Calculated properties

Within r2SCAN+rVV10, an individual manganese atom on otherwise adsorbate-free NiSi(010) (Pnma indexing, smallest lattice constant b) (remark: the thin slab distorts; the surface is metastable, as it has a lower form) is found to have a closest Si separation at the diffusion saddle point (lowest-barrier hop) of 2.37 angstrom, a Δz from the clean surface's topmost atom, at the saddle point of the hop with the lowest activation energy of 1.47 angstrom, a net atomic charge from Bader analysis at the saddle of the easiest hop of 0.58 e and an unsigned Hirshfeld spin moment of the adatom in the transition state for the easiest hop of 4.60 Bohr magnetons.